First-principles data

tetragonal Li6Cd5SnSb4 (I-4, #82) | Meep, on r2SCAN+rVV10 with the gap of HSE06 | 365 nm extinction ratio as a wire-grid polarizer 64.3 dB | 365 nm transmittance as a wire-grid polarizer 58 %
orthorhombic CdTiN2 (Pna21, #33) | DFT (r2SCAN) | ρ 5.62 g cm⁻³ | signed distance to the hull of all other phases (positive above) 126 meV per atom | cohesive energy of the solid 4.71 eV per atom
C15 HfCo2 (Fd-3m), (211) surface | DFT (r2SCAN) | WF 4.14 eV
erbium aluminum garnet (Er3Al5O12) | PBE0 | ρ 6.48 g cm⁻³ | signed distance to the hull of all other phases (positive above) -25 meV per atom [experimental value: density = 6.43 g/cm³ (garnet)]